{"compound": "GaF3(01-12), fivefold site", "system": "ligand transfer F* + SiHCl(CH3)2 → Cl* + SiHF(CH3)2, which hands Cl to a top Ga atom (originally bonded to 5 F), 2.01 nm² cell", "method": "transition-state theory on HSE06-D3(BJ)//r²SCAN+rVV10", "remark": "r2SCAN+rVV10 missed its lab check on barriers", "log10 of the rate per empty site in s⁻¹ for gas-phase reactant at 1 Torr crossing the barrier at 250 °C": 4.4, "log10 of the rate per empty site in s⁻¹ for gas-phase reactant at 1 Torr crossing the barrier at 350 °C": 3.7, "log10 of the rate constant (s⁻¹) from the adsorbed state at 150 °C": 6.1, "log10 of the rate constant (s⁻¹) from the adsorbed state at 250 °C": 7.3, "log10 of the rate constant (s⁻¹) from the adsorbed state at 350 °C": 8.0}
{"compound": "wurtzite Ga0.75Sc0.25N with Y on 4.17% of the cation sites", "system": "stress-free, one quasi-random Ga34Sc12Y2N48 cell, single domain", "method": "DFT-PBEsol", "remark": "the same calculation in r2SCAN+rVV10 missed its lab check", "piezoelectric strain coefficient d33 [pm/V]": 12.0, "piezoelectric strain coefficient d31 [pm/V]": -4.7, "piezoelectric strain coefficient d15 [pm/V]": -3.9, "effective piezoelectric coefficient d33,f of a clamped film along c [pm/V]": 7.29}
{"compound": "loss of H from cyclo[C(C(CH)(CH3))CHCHC(CH3)CHCH]* to the surface, giving cyclo[C(C(CH)(CH3))CHCHC(CH2)CHCH]* + H*, on Ru(10-11)", "method": "RPBE//rev-vdW-DF2", "remark": "not checked against measurements", "ΔE of reaction with adsorbates at infinite separation [eV]": -0.30}
{"compound": "bare TiN(100)", "system": "intact adsorbed Si2Cl6, coverage 0.86 per nm²", "method": "r²SCAN on r²SCAN+rVV10 geometries", "remark": "partly dissociated, with a bond stretched by over 18%", "surface work function in the presence of the adsorbate [eV]": 4.71}
{"compound": "clean Mo(110)", "system": "reaction Ta(NtBu)(NMe2)3 → C10H26N4Ta* + H* (by C-H scission; Ta(NtBu)(NMe2)3 = (tert-butylimido)tris(dimethylamido)tantalum), 1.12 nm² cell, gas at 10 Pa", "method": "transition-state theory on optB88-vdW//r²SCAN+rVV10", "remark": "r2SCAN+rVV10 missed its lab check on sticking probabilities; crowded by its periodic images; with estimated vibrations", "log10 of the net turnover frequency in s⁻¹ at 150 °C, neglecting competing reactions": 3.8, "log10 of the net turnover frequency in s⁻¹ at 250 °C, neglecting competing reactions": 4.1, "log10 of the net turnover frequency in s⁻¹ at 350 °C, neglecting competing reactions": 4.0, "log10 of the net turnover frequency in s⁻¹ at 450 °C, neglecting competing reactions": 4.0}
{"compound": "cobalt-doped ZrO2 in the polar Pca2_1 phase, Co on 9.38% of cation sites with compensating V_O on 4.69% of O sites", "system": "stress-free, one quasi-random Zr29Co3O61 cell, single domain, axis 1 the long one and 3 along the polarization as counted from fluorite", "method": "DFT-PBEsol", "remark": "not checked against measurements; the gap is narrow, which makes responses unsure", "elastic constant C44 [GPa]": 60, "elastic constant C55 [GPa]": 66, "elastic constant C66 [GPa]": 85}
{"compound": "amorphous HfO2 with 6.7 OH per nm²", "system": "reaction O-H* + HfI4 → O-HfI3* + HI at a full inhibitor layer of butylphosphonic acid (bound by BuPO3H2 + OH* → PC4H10O3* + H2O; 3.3 per nm²), 1.19 nm² cell, gas at 10 Pa", "method": "transition-state theory on optB88-vdW//r²SCAN+rVV10", "remark": "not checked against measurements; from a constrained structure, not a true saddle; one patch of a glass that a learned potential made; the true top may be higher; with estimated vibrations", "log10 of the first-order rate constant for reaction of the adsorbed species, in s⁻¹, at 250 °C": -0.2}
{"compound": "substrate-free ZrO2 film 6 cation layers thick, cut parallel to the (101) plane of the tetragonal P42/nmc crystal", "system": "indexed on a 3.6 × 3.6 × 5.2 Å cell, bare, doped with 2 La for Zr and 1 O vacancy per 45 Å² cell, dopants in the outermost cation layer", "method": "one-shot HSE06 on r²SCAN+rVV10 orbitals and geometries", "remark": "the same calculation in r2SCAN+rVV10 missed its lab check; the doped film is only metastable with the dopants in the middle", "segregation energy E_seg relative to the centre of the film (negative if favourable) [eV per La]": -1.056}
{"compound": "alpha-quartz silicon dioxide", "space_group": "P3221, No. 154", "system": "pair made of substitutional magnesium on the silicon site and substitutional nitrogen on the oxygen site, charge +2, spin 1/2, about C1 symmetry, nucleus: Mg with 4 O at 1.82 to 2.14 Å, part of the defect, 2.88 Å from the atom with the most spin", "method": "PBEsol on HSE06 geometries", "remark": "the sign means little, as η is near 1", "²⁵Mg quadrupolar coupling constant CQ [MHz]": 16.1}
{"compound": "OsAl", "space_group": "Pm-3m, No. 221", "system": "vacant osmium site", "method": "PBEsol + transition-state theory with r²SCAN vibrations", "remark": "the same calculation in r2SCAN missed its lab check on diffusion in compounds", "base-10 logarithm of the defect diffusivity in cm²/s at 300 °C": -28.7}
{"compound": "amorphous oxide with a metal composition of In:Ga:Zn = 5:1:6", "system": "O atom (bonded to 2 In and 1 Zn; 2.82 Å from the defect) at an O vacancy holding two H (charge 0; as two H on metals; the missing O was bonded to 3 In; nearest metals In at 2.0 Å, In at 2.4 Å, In at 2.5 Å, In at 2.6 Å and In at 3.1 Å)", "method": "DFT-r2SCAN", "remark": "such values missed their lab check; a learned potential made the glass; includes a lasting rearrangement of the glass", "¹⁷O NMR quadrupolar coupling parameter C_Q [MHz]": 5.17, "quadrupolar asymmetry parameter ηQ": 0.37}
{"compound": "the gas-phase dissociative ionization e⁻ + CF2=CH → C2HF⁺ + F + 2 e⁻", "system": "parent molecule: 2,2-difluorovinyl radical", "method": "PBE0-D3(BJ)//ωB97X-D3(BJ)", "remark": "not checked against measurements", "thermochemical reaction threshold ΔE(0 K) [eV]": 13.84}